According to HSE06, Sr2BiSbO6 (#148) (on the lattice of Ca2BiSbO6) has a calculated bandgap energy of 3.42 eV. According to HSE06+D3(BJ), SnSb6Te10 (#166) has a calculated bandgap energy of 0.42 eV. At the HSE06 level, fergusonite yttrium orthoniobate (#15) shows a calculated bandgap energy of 5.23 eV. Experiment gives YNbO4 (C2/c) an optical gap of 4.1 eV (absorbance spectrum). At the HSE06+D3(BJ) level, Ga2In2Se3Te3 (#10) shows a calculated bandgap energy of 0.00 eV. At the PBEsol level, CuNbMo14 (Cmmm) (at 2 GPa) shows a calculated bandgap energy of 0.00 eV. According to HSE06, NbMoSe4 (#164) has a calculated bandgap energy of 0.00 eV. According to HSE06, diarsenic tritelluride (#167) (on the lattice of Sb2Te3) has a calculated bandgap energy of 0.73 eV. As measured, unstrained As2Te3 (amorphous) has an optical gap of 0.83 eV (298 K, from (αħω)^1/2 extrapolation). According to PBEsol+DMFT, FeZn13 (C2/m) has a calculated bandgap energy of 0.00 eV. According to ωB97X, C6H6In2F2O4 (#2) has a calculated bandgap energy of 9.36 eV. According to GAM, In6GaP7 (#146) has a calculated bandgap energy of 1.08 eV. At the r²SCAN level, YScCu2O4 (#164) (-3.6% biaxial strain in the (0001) plane, other dimensions held) shows a calculated bandgap energy of 2.73 eV. According to M11, C8H10N2O6 (#1) (-1.2% uniaxial strain along [100]) has a calculated bandgap energy of 9.77 eV. At the WC level, graţianite (MnBi2S4) (spins ferromagnetic) shows a calculated bandgap energy of 0.61 eV. According to HSE06, Pd3Fe7 (C2/m) (no spin) has a calculated bandgap energy of 0.00 eV. According to HSE06, IrCo2CuGa4 (#166) has a calculated bandgap energy of 0.00 eV. According to r2SCAN-L, LaZrAgN (Cmcm) (-1% biaxial strain in the (100) plane) has a calculated bandgap energy of 0.00 eV.